Compound & Space group & System & Method & Remark & Result \\
\hline
SnZn$_{2}$SeS$_{2}$ & C2/m & cell parameters taken from SnNi$_{2}$SeS$_{2}$ & r2SCAN+rVV10 & - & density of states within about 0.4 eV of the Fermi energy 0.131 states/eV per atom \\
InBi$_{4}$Se$_{7}$ & P$\bar{3}$m1 & - & rVV10 & doubtful: the average over energy may be far from the value at the Fermi level itself, and can even change the other way & density of states within about 0.4 eV of the Fermi energy 0.245 states/eV per atom \\
silver aluminium selenide (AgAlSe$_{2}$) & Amm2 & - & AM05 & - & density of states within about 0.4 eV of the Fermi energy 0.190 states/eV per atom \\
Ta$_{2}$RuAl$_{3}$ & P6$_{3}$/mmc & - & DFT (PBEsol) & - & density of states within about 0.4 eV of the Fermi energy 0.639 states/eV per atom \\
NpSi & P2$_{1}$/m & +3% equibiaxial strain in (100) & DFT-LDA & - & density of states within about 0.4 eV of the Fermi energy 2.420 states/eV per atom; largest on-site spin moment 3.055 μB \\
Au9AgIn2 & I4/mmm & I4/mmm order with 67% unlike pairs & DFT (PBEsol) & - & density of states within about 0.4 eV of the Fermi energy 0.326 states/eV per atom; energy relative to the P4/mmm ordering -3.434 meV/atom \\
HfZrTi$_{6}$N$_{8}$ & Fmmm & under +4.5% shear between [100] and [010] & DFT-LDA & - & density of states within about 0.4 eV of the Fermi energy 0.402 states/eV per atom \\
LaRuC2 & P41 & - & DFT (PBEsol) & - & density of states within about 0.4 eV of the Fermi energy 0.530 states/eV per atom; energy difference ΔE with respect to the Cmcm phase 47.49 meV/atom \\
D024 TiPt$_{3}$ & P6$_{3}$/mmc & +0.5% equibiaxial strain in (10$\bar{1}$0) & r2SCAN meta-GGA & - & density of states within about 0.4 eV of the Fermi energy 0.505 states/eV per atom; E(ε) − E(0) 1.032 meV/atom; mean biaxial stress (tension positive) 2.217 GPa \\
Ta$_{4}$MoSSe$_{9}$ & R3m & - & r2SCAN+rVV10 & - & density of states within about 0.4 eV of the Fermi energy 0.511 states/eV per atom \\
HfZrNi$_{4}$ & P$\bar{3}$m1 & - & OFR2 & - & density of states within about 0.4 eV of the Fermi energy 0.972 states/eV per atom \\
TiSn$_{3}$SSe$_{7}$ & Pm & -2.4% equibiaxial strain in (001), other strain components zero & rev-vdW-DF2 & - & density of states within about 0.4 eV of the Fermi energy 0.318 states/eV per atom; E(ε) − E(0) 11.51 meV/atom; mean biaxial stress (tension positive) -3.228 GPa \\